Computed values

monoclinic FeCoNi4 (C2/m, monoclinic) by EAM (force field) → wavenumber of the lowest-lying optical phonon at the Brillouin zone centre (negative if imaginary) 158.6 1/cm
monoclinic La4AlSiNO8 (P21/c, monoclinic) by r2SCAN meta-GGA (remark: doubtful) → harmonic average of the effective mass of holes over crystal directions 3.487 m0